Relaxed structures from a DFT study of a C vacancy near the interface of Al2O3 on 4H-SiC(0001)

They can include metastable forms and reference structures, such as a clean host or a free molecule. Learned potentials proposed many of the starting structures, and made any amorphous part.

A periodic cell (Al50C74H4O81Si75, charge -4), relaxed in r2SCAN:
284
Lattice="11.0974 0 0 -0.4268 11.0892 0 0.2194 0.2714 24.2736" pbc="T T T"
C 8.193 0.779 0.136
C 10.346 3.098 0.219
C 7.322 3.724 0.234
C 4.292 4.43 0.161
C 6.498 6.649 0.192
C 0.469 8.207 0.164
C 5.61 9.601 0.23
C 2.654 10.342 0.246
C 0.046 0.113 0.297
C 5.193 1.49 0.288
C 2.234 2.308 0.337
C 3.481 7.513 0.287
C 8.693 8.905 0.28
C 1.314 5.24 0.392
C 9.475 5.975 0.428
Si 6.503 0.245 0.8
Si 8.627 2.505 0.791
Si 5.608 3.241 0.831
Si 4.759 6.18 0.759
Si 6.909 8.39 0.805
Si 0.936 9.914 0.827
Si 3.491 0.959 0.863
Si 0.474 1.847 0.873
Si 7.742 5.439 0.888
Si 1.741 7.018 0.853
Si 9.016 10.676 0.888
Si 2.654 4.027 0.986
Si 9.942 7.698 0.973
Si 3.935 9.203 0.961
Si 10.723 4.741 1.061
C 6.479 0.288 2.729
C 8.617 2.514 2.73
C 5.612 3.255 2.742
C 4.755 6.21 2.706
C 6.923 8.418 2.729
C 3.485 1.04 2.761
C 0.502 1.809 2.771
C 2.631 4.014 2.837
C 7.746 5.464 2.783
C 1.772 6.969 2.767
C 9.906 7.699 2.834
C 3.923 9.181 2.825
C 0.909 9.925 2.75
C 9.02 10.656 2.778
C 10.733 4.743 2.891
Si 1.776 0.558 3.383
Si 9.884 1.294 3.397
Si 6.905 2.016 3.364
Si 3.919 2.761 3.41
Si 9.012 4.229 3.435
Si 6.032 4.981 3.387
Si 3.063 5.751 3.412
Si 8.183 7.195 3.412
Si 5.204 7.931 3.381
Si 2.2 8.696 3.407
Si 10.312 9.437 3.414
Si 7.318 10.149 3.388
Si 4.348 10.905 3.409
Si 0.924 3.508 3.463
Si 0.082 6.481 3.467
C 1.776 0.571 5.266
C 9.882 1.296 5.297
C 6.898 2.024 5.276
C 3.914 2.771 5.304
C 0.924 3.513 5.338
C 9.025 4.243 5.323
C 6.041 4.987 5.289
C 3.058 5.74 5.309
C 0.075 6.476 5.346
C 8.181 7.206 5.306
C 5.196 7.932 5.284
C 2.198 8.689 5.295
C 10.309 9.438 5.296
C 7.313 10.152 5.284
C 4.336 10.906 5.3
Si 6.467 0.298 5.921
Si 3.476 1.044 5.926
Si 0.496 1.78 5.938
Si 8.597 2.518 5.935
Si 5.625 3.261 5.922
Si 2.634 4.01 5.945
Si 7.75 5.484 5.938
Si 4.768 6.219 5.936
Si 6.892 8.431 5.934
Si 3.91 9.171 5.927
Si 0.925 9.939 5.903
Si 9.019 10.654 5.925
Si 10.738 4.747 5.964
Si 1.779 6.976 5.969
Si 9.89 7.72 5.957
C 0.934 9.971 7.731
C 6.457 0.295 7.803
C 3.476 1.046 7.804
C 0.489 1.781 7.814
C 8.591 2.521 7.821
C 5.63 3.264 7.81
C 2.628 4.006 7.832
C 10.737 4.749 7.845
C 7.766 5.492 7.82
C 4.771 6.211 7.819
C 1.781 6.973 7.848
C 9.889 7.732 7.83
C 6.881 8.431 7.816
C 3.904 9.166 7.812
C 9.007 10.652 7.797
Si 8.155 0.786 8.448
Si 5.18 1.531 8.434
Si 10.73 11.122 8.449
Si 2.198 2.267 8.455
Si 10.307 3.006 8.456
Si 7.333 3.779 8.466
Si 4.342 4.487 8.45
Si 1.35 5.254 8.487
Si 9.476 6.018 8.479
Si 6.48 6.705 8.47
Si 3.492 7.443 8.48
Si 0.524 8.303 8.492
Si 8.582 8.932 8.474
Si 5.601 9.66 8.472
Si 2.609 10.402 8.472
C 8.114 0.789 10.34
C 5.157 1.526 10.303
C 10.299 2.977 10.337
C 4.34 4.461 10.343
C 8.499 8.941 10.346
C 2.59 10.332 10.332
C 10.695 11.034 10.286
C 2.192 2.249 10.36
C 7.335 3.793 10.379
C 1.353 5.239 10.39
C 9.504 6.039 10.352
C 6.5 6.685 10.353
C 3.558 7.403 10.366
C 5.586 9.657 10.376
Si 0.719 9.085 10.828
Si 3.438 0.965 10.946
Si 0.477 1.646 10.891
Si 8.574 2.499 10.898
Si 5.623 3.237 10.924
Si 3.868 9.159 10.949
Si 9.007 10.646 10.905
Si 6.408 0.296 10.975
Si 2.626 3.982 10.956
Si 10.721 4.741 10.97
Si 4.811 6.185 10.955
Si 6.846 8.42 11.016
Si 7.822 5.547 11.053
Si 1.839 6.984 11.056
Si 9.85 7.818 11.063
H 0.503 1.643 12.371
H 4.79 6.131 12.447
O 6.208 0.393 12.622
O 3.623 1.105 12.634
O 8.441 2.447 12.566
O 5.605 3.162 12.601
O 2.785 3.963 12.639
O 10.577 4.65 12.556
O 6.832 8.266 12.623
O 3.801 9.253 12.608
O 0.808 9.412 12.583
O 9.052 10.725 12.551
O 7.976 5.663 12.697
O 1.973 6.719 12.723
O 9.603 7.842 12.735
Al 4.001 2.859 13.548
Al 4.264 10.806 13.456
Al 8.033 7.447 13.614
Al 6.902 2.297 13.722
Al 9.323 4.085 13.658
Al 1.951 8.41 13.697
Al 10.185 9.351 13.714
Al 9.589 1 13.755
Al 2.599 5.423 13.939
O 10.323 2.594 14.153
O 10.538 11.07 14.385
O 7.974 1.001 14.618
O 5.101 1.909 14.642
O 7.714 3.732 14.593
O 2.679 10.121 14.591
O 3.938 4.371 14.738
O 8.637 8.945 14.687
O 2.916 7.101 14.789
O 0.427 8.588 14.841
O 2.047 1.727 14.885
Al 1.139 11.102 14.865
O 1.27 4.582 14.962
Al 0.704 2.843 15.057
O 9.737 5.197 15.084
O 5.168 10.414 15.098
O 7.572 6.816 15.288
Al 7.868 5.113 15.726
Al 6.676 11.159 15.79
Al 0.132 5.532 15.952
Al 3.836 9.611 16.041
Al 4.696 1.399 16.267
Al 8.096 8.398 16.295
Al 4.426 4.399 16.43
Al 2.932 7.197 16.527
O 10.995 2.431 16.648
O 0.619 10.665 16.592
O 6.207 4.35 16.716
O 1.064 6.837 16.747
Al 0.408 8.584 16.654
O 4.577 8.065 16.827
O 6.351 1.354 16.878
O 2.333 8.89 16.875
O 7.375 10.048 16.955
O 3.469 11.109 16.992
O 4.034 2.789 17.18
O 9.706 8.433 17.167
O 8.746 5.067 17.327
O 3.292 5.562 17.267
Al 0.267 0.943 17.493
Al 6.836 2.913 17.637
O 0.233 4.75 17.598
Al 9.933 3.608 17.691
O 7.204 7.527 17.829
O 8.505 2.542 17.911
Al 1.953 10.472 17.856
O 1.858 1.12 18.325
Al 1.78 5.329 18.297
Al 8.509 6.452 18.4
Al 5.425 7.834 18.402
O 10.124 0.257 18.496
Al 3.21 2.197 18.636
O 0.607 9.005 18.602
Al 7.165 10.335 18.745
Al 9.954 8.931 18.971
O 5.584 9.597 19.012
O 2.263 3.685 19.091
O 10.398 2.889 19.293
O 6.203 3.384 19.318
Al 9.176 1.499 19.392
O 9.768 7.173 19.414
O 2.607 10.065 19.421
O 4.543 1.169 19.546
O 5.485 6.272 19.503
O 7.384 0.859 19.563
O 1.632 6.493 19.646
O 3.758 7.939 19.617
Al 1.979 8.364 19.723
O 8.351 9.414 19.67
O 8.168 5.404 19.802
Al 4.229 10.421 19.829
Al 0.82 3.197 20.023
Al 6.523 4.984 19.994
Al 5.965 1.996 20.424
Al 4.412 6.902 20.841
O 1.289 1.815 20.923
Al 9.383 6.239 20.942
O 9.656 1.021 21.132
O 10.461 9.635 21.101
O 0.615 4.466 21.161
Al 1.466 6.084 21.448
Al 0.328 0.321 21.529
O 4.374 2.691 21.505
Al 8.592 9.22 21.473
O 3.397 5.617 21.594
O 1.752 8.394 21.553
O 4.348 10.279 21.608
O 8.233 7.406 21.668
O 5.672 7.822 21.745
Al 2.821 1.623 21.838
O 7.225 2.288 21.804
O 6.463 5.07 21.816
O 10.873 6.83 21.788
O 7.217 10.292 21.996
O 1.807 11.049 21.955
O 9.222 4.669 22.065
Al 8.349 0.868 22.371
Al 0.057 8.481 22.448
Al 6.839 6.765 22.515
Al 5.642 9.489 22.548
Al 7.665 3.897 22.557
Al 3.911 4.153 22.576
Al 2.8 9.716 22.59
Al 10.865 4.3 22.738
O 2.6 2.845 23.136
O 9.371 9.105 23.149
O 11.056 0.559 23.189
O 1.257 5.337 23.231
O 3.713 8.239 23.168
H 5.409 1.756 23.465
H 9.742 6.304 23.616

A periodic cell (Al50C74H4O81Si75), relaxed in r2SCAN:
284
Lattice="11.0974 0 0 -0.4268 11.0892 0 0.2194 0.2714 24.2736" pbc="T T T"
C 8.18 0.792 0.12
C 10.331 3.078 0.224
C 7.319 3.745 0.207
C 4.286 4.434 0.167
C 6.49 6.654 0.214
C 0.443 8.205 0.198
C 5.586 9.623 0.175
C 0.061 0.089 0.286
C 5.178 1.515 0.312
C 3.435 7.511 0.284
C 8.681 8.912 0.257
C 2.592 10.473 0.284
C 2.215 2.332 0.372
C 1.297 5.235 0.372
C 9.467 5.979 0.421
Si 6.488 0.262 0.8
Si 8.611 2.519 0.789
Si 5.613 3.269 0.838
Si 4.747 6.187 0.761
Si 6.896 8.399 0.786
Si 0.462 1.838 0.885
Si 7.738 5.45 0.896
Si 1.708 7.015 0.865
Si 3.928 9.207 0.903
Si 0.876 9.896 0.879
Si 9.005 10.682 0.853
Si 3.494 1.071 0.98
Si 2.642 4.052 0.993
Si 9.92 7.7 0.984
Si 10.711 4.74 1.051
C 6.478 0.302 2.721
C 8.61 2.528 2.723
C 5.614 3.275 2.745
C 4.753 6.229 2.697
C 6.92 8.444 2.711
C 3.479 1.063 2.824
C 0.501 1.808 2.781
C 2.628 4.025 2.837
C 7.747 5.48 2.785
C 1.762 6.972 2.771
C 9.894 7.714 2.839
C 3.901 9.211 2.775
C 0.922 9.93 2.773
C 9.034 10.674 2.754
C 10.729 4.747 2.881
Si 1.764 0.561 3.424
Si 9.878 1.311 3.395
Si 6.903 2.036 3.362
Si 3.925 2.793 3.431
Si 9.008 4.243 3.431
Si 6.037 5.002 3.384
Si 3.066 5.759 3.397
Si 8.177 7.213 3.413
Si 5.2 7.954 3.354
Si 2.197 8.7 3.406
Si 10.31 9.448 3.422
Si 7.327 10.17 3.375
Si 4.354 10.919 3.409
Si 0.922 3.518 3.459
Si 0.07 6.486 3.458
C 1.77 0.561 5.319
C 9.883 1.318 5.296
C 6.899 2.046 5.272
C 3.921 2.784 5.315
C 0.929 3.525 5.336
C 9.027 4.263 5.318
C 6.053 5.008 5.284
C 3.08 5.741 5.278
C 0.078 6.488 5.332
C 8.189 7.231 5.314
C 5.199 7.963 5.265
C 2.205 8.701 5.297
C 10.313 9.455 5.313
C 7.325 10.18 5.277
C 4.341 10.925 5.293
Si 6.474 0.324 5.91
Si 3.482 1.057 5.933
Si 0.493 1.799 5.943
Si 8.596 2.543 5.928
Si 5.633 3.286 5.92
Si 2.644 4.022 5.928
Si 10.737 4.763 5.947
Si 7.759 5.507 5.937
Si 4.782 6.238 5.905
Si 1.802 6.963 5.902
Si 6.901 8.461 5.921
Si 3.916 9.2 5.91
Si 9.025 10.683 5.924
Si 9.905 7.734 5.958
Si 0.92 9.918 5.954
C 1.845 6.925 7.745
C 6.459 0.332 7.795
C 3.473 1.059 7.821
C 0.492 1.805 7.827
C 8.589 2.559 7.818
C 5.635 3.297 7.812
C 2.648 4.012 7.814
C 10.741 4.776 7.831
C 7.781 5.527 7.828
C 4.801 6.237 7.789
C 6.902 8.472 7.811
C 3.909 9.21 7.798
C 9.018 10.696 7.809
C 9.929 7.751 7.858
C 0.919 9.904 7.856
Si 8.147 0.835 8.437
Si 5.183 1.568 8.428
Si 10.297 3.049 8.446
Si 4.351 4.524 8.437
Si 1.368 5.233 8.429
Si 3.531 7.47 8.39
Si 2.204 2.3 8.452
Si 7.334 3.822 8.464
Si 9.487 6.052 8.488
Si 6.494 6.745 8.455
Si 0.617 8.113 8.508
Si 8.607 8.976 8.464
Si 5.61 9.7 8.45
Si 2.602 10.424 8.47
Si 10.727 11.163 8.452
C 11.082 0.157 10.325
C 8.08 0.875 10.332
C 5.141 1.59 10.299
C 10.259 3.098 10.329
C 4.335 4.535 10.34
C 1.348 5.278 10.346
C 6.476 6.763 10.341
C 3.504 7.493 10.267
C 8.524 9.048 10.341
C 2.185 2.339 10.369
C 7.329 3.881 10.384
C 9.539 6.183 10.371
C 5.553 9.718 10.353
C 2.496 10.405 10.374
Si 1.722 7.098 10.654
Si 0.449 1.866 10.915
Si 8.546 2.584 10.902
Si 5.618 3.313 10.929
Si 4.765 6.271 10.934
Si 3.84 9.204 10.93
Si 8.938 10.767 10.914
Si 6.377 0.35 10.972
Si 3.436 1.074 10.957
Si 2.631 4.071 10.951
Si 10.713 4.843 10.969
Si 7.823 5.647 11.045
Si 6.835 8.487 11.001
Si 9.901 8.023 11.092
Si 0.675 9.968 11.101
O 1.494 7.5 12.211
H 0.473 1.809 12.39
H 4.698 6.267 12.422
O 6.175 0.381 12.607
O 3.619 1.159 12.631
O 8.415 2.494 12.566
O 5.587 3.204 12.606
O 10.61 4.722 12.555
O 6.831 8.325 12.6
O 3.748 9.278 12.584
O 9.023 10.816 12.558
O 2.772 4.038 12.652
O 7.998 5.753 12.686
O 9.632 8.015 12.739
O 0.886 10.112 12.749
Al 4.008 2.816 13.54
Al 1.943 8.608 13.548
Al 4.263 10.822 13.48
Al 9.328 4.164 13.645
Al 8.008 7.47 13.589
Al 9.487 1.123 13.768
Al 6.873 2.378 13.757
Al 9.952 9.534 13.798
Al 2.568 5.173 14.102
O 10.269 2.672 14.155
O 2.707 6.927 14.545
O 7.901 1.067 14.617
O 5.111 1.877 14.629
O 7.692 3.8 14.584
O 2.728 10.089 14.584
O 10.296 11.174 14.55
O 0.398 8.861 14.725
O 8.49 9.002 14.673
Al 0.995 10.953 14.707
O 1.953 1.591 14.815
O 3.947 4.26 14.789
O 1.225 4.441 15.038
O 9.723 5.26 15.045
Al 0.646 2.708 15.08
O 5.166 10.415 15.121
O 7.577 6.824 15.259
Al 7.924 5.14 15.732
Al 6.678 11.155 15.777
Al 0.083 5.457 15.985
Al 3.816 9.581 16.029
Al 4.723 1.343 16.256
Al 8.071 8.384 16.27
Al 2.769 7.121 16.358
Al 4.433 4.346 16.476
O 0.912 6.887 16.534
Al 0.332 8.625 16.564
O 0.577 10.62 16.574
O 10.927 2.358 16.668
O 4.505 7.932 16.728
O 6.208 4.361 16.793
O 2.295 8.828 16.787
O 6.377 1.359 16.899
O 7.325 10.012 16.941
O 3.472 11.069 17.009
O 9.664 8.452 17.135
O 4.025 2.729 17.155
O 3.197 5.511 17.209
O 8.86 5.044 17.32
Al 0.219 0.865 17.506
Al 6.833 2.914 17.704
O 0.307 4.705 17.65
O 7.252 7.424 17.727
Al 10.014 3.546 17.78
Al 1.912 10.402 17.803
O 8.509 2.589 18.088
Al 5.568 7.735 18.162
O 1.821 1.051 18.342
Al 1.855 5.146 18.406
Al 8.618 6.46 18.362
O 9.656 11.201 18.543
Al 3.237 2.071 18.59
O 0.562 9.035 18.591
Al 7.071 10.281 18.708
O 5.495 9.43 18.867
Al 9.88 9.069 18.969
O 2.347 3.532 19.189
O 10.582 2.638 19.282
O 2.684 9.945 19.3
Al 9.14 1.434 19.403
O 6.145 3.431 19.364
O 9.804 7.226 19.409
O 4.568 1.157 19.482
O 5.321 6.424 19.491
O 7.334 0.787 19.565
O 8.164 9.284 19.615
O 1.685 6.417 19.662
Al 4.278 10.44 19.657
O 8.112 5.498 19.769
Al 1.76 8.405 19.819
Al 6.453 5.092 19.939
Al 0.982 2.836 20.123
Al 5.908 2.015 20.457
O 3.342 8.101 20.627
Al 9.431 6.281 20.918
O 10.195 9.683 20.932
O 1.518 1.358 21.022
Al 4.419 6.878 21.047
O 9.61 1.123 21.199
O 0.685 4.182 21.196
Al 1.515 5.81 21.42
Al 8.51 9.178 21.409
O 4.502 10.302 21.418
Al 11.16 0.239 21.481
O 1.354 9.126 21.507
O 4.424 2.541 21.602
O 3.423 5.455 21.593
O 11.033 6.851 21.716
O 8.288 7.389 21.718
O 7.206 2.328 21.791
O 6.437 5.133 21.779
O 5.726 7.862 21.833
O 9.255 4.69 22.012
Al 3.013 9.326 22.044
O 7.258 10.347 21.97
Al 2.975 1.439 22.123
Al 8.258 0.929 22.384
Al 7.661 3.949 22.512
Al -0.003 8.524 22.52
Al 5.74 9.582 22.482
Al 3.949 4.057 22.612
Al 6.882 6.775 22.561
Al 10.85 4.211 22.74
O 2.766 10.963 23.032
O 0.405 0.376 23.134
O 3.534 8.054 23.131
O 9.374 9.16 23.113
O 2.602 2.823 23.168
O 1.231 5.273 23.218
H 5.369 1.777 23.492
H 9.74 6.3 23.607

A periodic cell (Al50C74H4O81Si75, charge +1, net moment 1 μB), relaxed in r2SCAN:
284
Lattice="11.0974 0 0 -0.4268 11.0892 0 0.2194 0.2714 24.2736" pbc="T T T"
C 8.172 0.804 0.115
C 10.317 3.089 0.224
C 7.309 3.754 0.213
C 4.275 4.444 0.172
C 6.478 6.662 0.223
C 0.432 8.215 0.196
C 5.58 9.634 0.174
C 0.051 0.099 0.287
C 5.17 1.527 0.306
C 3.424 7.516 0.286
C 8.67 8.921 0.256
C 2.584 10.482 0.285
C 2.205 2.343 0.37
C 1.284 5.244 0.373
C 9.453 5.988 0.423
Si 6.478 0.274 0.794
Si 8.599 2.529 0.789
Si 5.602 3.28 0.839
Si 4.733 6.194 0.766
Si 6.886 8.407 0.786
Si 8.994 10.691 0.847
Si 0.45 1.851 0.877
Si 7.725 5.458 0.902
Si 1.695 7.024 0.865
Si 3.919 9.214 0.898
Si 0.866 9.906 0.875
Si 3.488 1.083 0.973
Si 2.63 4.065 0.995
Si 9.909 7.708 0.98
Si 10.697 4.751 1.053
C 6.463 0.313 2.716
C 8.593 2.538 2.724
C 5.598 3.287 2.747
C 4.729 6.238 2.707
C 6.902 8.451 2.71
C 9.016 10.684 2.746
C 3.471 1.08 2.815
C 0.482 1.826 2.769
C 2.61 4.045 2.844
C 7.728 5.488 2.791
C 1.741 6.983 2.773
C 9.877 7.721 2.837
C 3.887 9.219 2.77
C 0.908 9.943 2.767
C 10.71 4.761 2.885
Si 1.752 0.586 3.392
Si 9.862 1.32 3.385
Si 6.885 2.046 3.359
Si 3.907 2.814 3.427
Si 8.991 4.252 3.433
Si 6.013 5.014 3.387
Si 3.038 5.779 3.414
Si 8.159 7.221 3.407
Si 5.181 7.961 3.35
Si 2.182 8.708 3.397
Si 10.291 9.457 3.403
Si 7.309 10.178 3.365
Si 4.339 10.928 3.4
Si 0.903 3.533 3.457
Si 0.054 6.498 3.462
C 1.759 0.602 5.27
C 9.863 1.324 5.289
C 6.876 2.055 5.273
C 3.897 2.816 5.312
C 0.904 3.54 5.338
C 9.004 4.269 5.323
C 6.017 5.023 5.29
C 3.033 5.774 5.316
C 0.053 6.5 5.346
C 8.163 7.235 5.309
C 5.175 7.966 5.261
C 2.186 8.714 5.289
C 10.293 9.464 5.29
C 7.302 10.183 5.268
C 4.321 10.931 5.289
Si 6.455 0.328 5.901
Si 3.467 1.085 5.899
Si 0.474 1.811 5.92
Si 8.575 2.546 5.923
Si 5.609 3.298 5.917
Si 2.61 4.046 5.944
Si 7.727 5.51 5.926
Si 4.744 6.253 5.923
Si 9.873 7.743 5.939
Si 6.873 8.463 5.908
Si 3.899 9.198 5.901
Si 0.911 9.968 5.867
Si 9.003 10.685 5.901
Si 10.715 4.77 5.954
Si 1.755 7.003 5.951
C 0.927 10.005 7.716
C 6.444 0.324 7.79
C 3.472 1.099 7.78
C 0.473 1.813 7.811
C 8.571 2.547 7.818
C 5.611 3.304 7.811
C 2.6 4.051 7.842
C 10.716 4.774 7.848
C 7.738 5.519 7.814
C 4.739 6.251 7.819
C 9.885 7.758 7.844
C 6.865 8.461 7.799
C 3.895 9.195 7.799
C 8.997 10.681 7.79
C 1.751 7.01 7.857
Si 8.139 0.814 8.425
Si 5.179 1.572 8.412
Si 2.185 2.311 8.433
Si 10.283 3.031 8.44
Si 4.32 4.522 8.45
Si 6.451 6.735 8.447
Si 0.511 8.322 8.441
Si 8.562 8.955 8.434
Si 5.595 9.691 8.444
Si 2.638 10.466 8.379
Si 10.713 11.166 8.384
Si 7.311 3.803 8.46
Si 1.318 5.288 8.491
Si 9.44 6.024 8.458
Si 3.46 7.476 8.464
C 8.124 0.786 10.323
C 5.161 1.551 10.287
C 2.181 2.29 10.344
C 10.286 2.97 10.327
C 9.424 5.989 10.335
C 6.445 6.715 10.329
C 8.509 8.937 10.314
C 2.607 10.414 10.278
C 10.732 11.022 10.295
C 7.31 3.792 10.389
C 4.312 4.494 10.356
C 1.296 5.297 10.422
C 3.454 7.458 10.374
C 5.572 9.68 10.357
Si 0.92 9.599 10.482
Si 3.463 1.048 10.924
Si 0.486 1.704 10.89
Si 8.561 2.499 10.893
Si 5.604 3.257 10.938
Si 3.876 9.189 10.942
Si 8.98 10.631 10.89
Si 6.406 0.314 10.966
Si 2.612 4.007 10.982
Si 10.667 4.728 10.974
Si 7.738 5.54 11.042
Si 4.769 6.217 10.957
Si 9.715 7.705 11.018
Si 6.818 8.43 11.002
Si 1.874 6.922 11.202
O 1.229 8.513 11.788
H 0.504 1.644 12.364
H 4.769 6.197 12.446
O 9.022 10.683 12.531
O 6.214 0.395 12.611
O 3.609 1.095 12.6
O 8.466 2.391 12.563
O 5.596 3.143 12.611
O 10.515 4.663 12.552
O 6.828 8.306 12.604
O 3.781 9.252 12.602
O 2.78 3.913 12.656
O 7.895 5.733 12.667
O 9.628 7.894 12.675
O 2.057 6.564 12.784
Al 4.279 10.844 13.495
Al 3.992 2.8 13.556
Al 7.97 7.387 13.581
Al 9.565 1.031 13.706
Al 6.901 2.261 13.712
Al 9.36 4.022 13.703
Al 2.175 8.332 13.672
Al 9.964 9.402 13.748
Al 2.632 5.313 14.003
O 10.361 2.566 14.138
O 10.539 11.067 14.268
O 0.506 8.795 14.545
O 2.711 10.114 14.539
O 7.984 0.969 14.604
O 5.085 1.781 14.602
O 7.724 3.702 14.575
O 8.546 8.925 14.664
O 3.972 4.296 14.758
O 3.005 7.067 14.797
O 2.052 1.649 14.871
Al 1.118 11.026 14.868
O 1.289 4.506 14.989
Al 0.73 2.772 15.073
O 9.752 5.151 15.073
O 5.188 10.346 15.108
O 7.598 6.767 15.264
Al 7.914 5.07 15.735
Al 6.688 11.12 15.773
Al 0.132 5.455 15.97
Al 3.84 9.566 16.048
Al 4.725 1.355 16.266
Al 8.097 8.346 16.276
Al 4.446 4.364 16.453
O 0.943 6.901 16.509
Al 2.84 7.145 16.534
Al 0.364 8.617 16.504
O 10.975 2.37 16.638
O 0.55 10.637 16.57
O 6.238 4.339 16.755
O 2.277 8.869 16.778
O 6.394 1.35 16.87
O 4.506 7.993 16.907
O 7.349 9.985 16.933
O 3.464 11.075 16.98
O 9.715 8.467 17.095
O 4.045 2.746 17.154
O 8.864 5.022 17.326
O 3.234 5.501 17.278
Al 0.231 0.918 17.565
O 0.341 4.709 17.638
Al 6.854 2.902 17.702
O 7.285 7.415 17.739
Al 10.038 3.552 17.752
Al 1.91 10.396 17.83
O 8.538 2.587 18.071
O 1.852 1.044 18.34
Al 5.626 7.765 18.261
Al 1.877 5.125 18.441
Al 8.624 6.42 18.375
O 9.655 11.203 18.535
Al 3.263 2.079 18.598
O 0.587 9.06 18.605
Al 7.121 10.302 18.707
O 5.558 9.461 18.931
Al 9.905 9.05 18.953
O 10.637 2.602 19.23
O 2.363 3.519 19.212
O 2.723 9.945 19.298
Al 9.153 1.443 19.4
O 6.158 3.439 19.354
O 9.818 7.213 19.39
O 4.596 1.163 19.474
O 5.353 6.439 19.539
O 7.364 0.808 19.552
O 8.199 9.281 19.605
O 1.695 6.424 19.666
Al 4.308 10.448 19.68
O 8.126 5.479 19.786
Al 1.778 8.417 19.837
Al 6.464 5.091 19.963
Al 0.993 2.835 20.143
Al 5.917 2.033 20.462
O 3.36 8.11 20.634
Al 9.44 6.285 20.922
O 10.208 9.685 20.945
O 1.528 1.354 21.023
Al 4.423 6.887 21.089
O 9.626 1.146 21.192
O 0.671 4.191 21.19
Al 1.512 5.82 21.429
Al 8.518 9.184 21.405
O 4.504 10.321 21.44
Al 11.166 0.243 21.484
O 1.366 9.136 21.51
O 4.427 2.549 21.599
O 3.418 5.459 21.599
O 11.036 6.865 21.712
O 8.289 7.394 21.708
O 7.213 2.341 21.787
O 6.438 5.141 21.795
O 5.734 7.882 21.856
O 9.254 4.7 22.02
O 7.269 10.364 21.955
Al 2.983 1.443 22.128
Al 3.022 9.334 22.056
Al 8.269 0.944 22.378
Al 7.663 3.958 22.524
Al -0.004 8.54 22.517
Al 5.757 9.603 22.486
Al 3.947 4.063 22.617
Al 6.89 6.787 22.572
Al 10.843 4.216 22.744
O 2.759 10.969 23.036
O 0.396 0.386 23.135
O 3.518 8.035 23.128
O 9.365 9.163 23.113
O 2.6 2.831 23.165
O 1.221 5.277 23.218
H 5.369 1.793 23.486
H 9.722 6.304 23.609
